DFT results

## α-cristobalite SiO2(101) with 4.9 single silanols per nm², band of the antisymmetric C-H stretch of CH3 bonded to C (4 modes per cell) at the reacting site after the step O-HfCl3* + iPrOH → O-HfCl2(OiPr)* + HCl (earlier: HfCl4 binds at O-H and loses Cl as HCl), 1.6 nm² cell
rev-vdW-DF2 results
remark: not checked against measurements; the product may have lower forms
infrared intensity (per cell, field normal to the surface): 25 km/mol